| Formula | System | Theory | Remark | Initial-state Ga 1s binding-energy shift (relative to its element's mean in the defect-free film) [eV] | Initial-state Ga 1s binding-energy shift (relative to the same atom without the defect) [eV] |
|---|---|---|---|---|---|
| amorphous InGaZnO4 | Ga atom (bonded to 4 O; 2.29 Å from the defect) at interstitial H (charge +1; as a hydroxyl; nearest metals Ga at 2.3 Å, Zn at 2.4 Å, Zn at 2.6 Å, In at 2.8 Å and In at 2.8 Å) | DFT-r2SCAN | not checked against measurements; a learned potential made the glass; includes a lasting rearrangement of the glass; without the cell's charged background, about 0.2 eV higher per unit of positive charge; with the core hole its sign may differ | -0.17 | -0.08 |